DFT results

When a neutral Si vacancy in TaWSi (space group Pnma) (24-atom cell) is calculated with HSEsol, the density of states within about 0.4 eV of the Fermi level is 0.429 states/eV per atom.

When PtAu (space group P4/mmm, No. 123) is calculated with r2SCAN+SOC, the density of states within about 0.4 eV of the Fermi level is 0.809 states/eV per atom.

When a neutral silver interstitial (Ag_i) in B1 InAs (32-atom supercell) is calculated with DFT-r2SCAN (remark: doubtful), the density of states within about 0.4 eV of the Fermi level is 0.455 states/eV per atom.

We ran r2SCAN+SOC on BaPt2Ga2 (space group P4/nmm, No. 129) and found that its density of states within about 0.4 eV of the Fermi level is 0.505 states/eV per atom.

When SnGe4Si (space group Pm, No. 6) is calculated with DFT-HSE06, the density of states within about 0.4 eV of the Fermi level is 0.020 states/eV per atom.

We ran DFT-PBEsol on Pt substituting for Ni (site 1 of 3) in Co4Ni3Cu3 (space group P3m1) (8.33% Pt) and found that its density of states within about 0.4 eV of the Fermi level is 0.970 states/eV per atom, its spin polarisation near the Fermi level is -59.43 %, its net spin moment of the cell is 32.85 μB and its largest spin moment on one atom is 1.749 μB.

We ran DFT (LDA) on a neutral H interstitial in Ba3RuCu2O9 (space group P-3m1) (30-atom cell) and found that its density of states within about 0.4 eV of the Fermi level is 0.539 states/eV per atom, its spin polarisation near the Fermi level is 19.02 %, its net spin moment of the cell is 2.655 μB and its largest spin moment on one atom is 0.748 μB.

When Pd2Au (space group I4/mmm, No. 139) is calculated with DFT (LDA), the density of states within about 0.4 eV of the Fermi level is 1.284 states/eV per atom.

We ran DFT-HSE06 on ZrMnZn3Cu (space group R3m) and found that its density of states within about 0.4 eV of the Fermi level is 0.436 states/eV per atom, its spin polarisation near the Fermi level is -73.99 % and its largest spin moment on one atom is 3.988 μB.

We ran DFT-r2SCAN on a selenium atom occupying a phosphorus lattice site (Se_P) in Cr4GeC2P (space group P-6m2, No. 187) (1 in every 4 substituted) and found that its density of states within about 0.4 eV of the Fermi level is 0.605 states/eV per atom, its spin polarisation near the Fermi level is 38.35 %, its net spin moment of the cell is 34.53 μB and its largest spin moment on one atom is 2.219 μB.

When tellurium at a substitutional site (Te_Sn) in α-Sn (space group Fd-3m, No. 227) (1 in every 32 substituted) is calculated with DFT-HSE06 (remark: doubtful), the density of states within about 0.4 eV of the Fermi level is 0.203 states/eV per atom.

We ran DFT-r2SCAN on a neutral Mg interstitial in SrMg8Zn4 (space group C2/m) (26-atom cell) and found that its density of states within about 0.4 eV of the Fermi level is 0.332 states/eV per atom.